| compound | symmetry | system | theory | remark | result |
|---|---|---|---|---|---|
| 2H-aluminum nitride | - | magnesium-for-aluminum substitution next to an aluminum-site vacancy, charge 0, spin 1, about Cs symmetry, nucleus: N with 2 Al at 1.85 Å and 1 Mg at 2.02 Å, 3.5 Å from the atom with the most spin | DD-PBE0 on HSE06 geometries | the ground state is unsure; may be spin-contaminated | ¹⁴N Fermi contact hyperfine constant -9.13 MHz; ¹⁴N anisotropic hyperfine constant b (A∥ = a + 2b) -17.8 MHz; ¹⁴N NQCC 6.66 MHz; spin density integrated over the atom's Voronoi cell -0.803 electrons |
| wurtzite gallium(III) nitride | P6_3mc | iron-for-gallium substitution next to fluorine at an interstitial site, charge -1, spin 5/2, about Cs symmetry, nucleus: N with 3 Ga at 1.88 to 1.96 Å and 1 Fe at 2.06 Å, 2.06 Å from the atom with the most spin | HSE06 hybrid DFT | - | ¹⁴N Fermi contact hyperfine constant 6.22 MHz; ¹⁴N anisotropic hyperfine constant b (A∥ = a + 2b) 1.33 MHz; ¹⁴N NQCC -1.01 MHz; asymmetry parameter of the electric-field-gradient (EFG) tensor 0.50; spin density integrated over the atom's Voronoi cell 0.156 electrons; local s-channel spin population (PAW-sphere projection) 0.012 electrons |
| h-boron nitride | - | magnesium-for-boron substitution next to a silicon-for-boron substitution, at the measured lattice, charge +1, spin 1/2, about C1 symmetry, nucleus: N with 2 B at 1.43 to 1.44 Å and 1 Mg at 2.00 Å, with the most spin | r2SCAN on HSE06 geometries | in a test radical the isotropic part was over 25% off the all-electron value | ¹⁴N Fermi contact hyperfine constant 60.7 MHz; ¹⁴N anisotropic hyperfine constant b (A∥ = a + 2b) 33.6 MHz |
| beta-silicon nitride | P6_3/m | silver-for-silicon substitution, charge -2, spin 1/2, about Cs symmetry, nucleus: N with 2 Si at 1.63 to 1.64 Å and 1 Ag at 2.09 Å, 2.09 Å from the atom with the most spin, mean of 2 alike | PBEsol on HSE06 geometries | - | ¹⁴N Fermi contact hyperfine constant 2.71 MHz; ¹⁴N anisotropic hyperfine constant b (A∥ = a + 2b) 2.75 MHz; ¹⁴N NQCC -0.75 MHz; spin density integrated over the atom's Voronoi cell 0.055 electrons |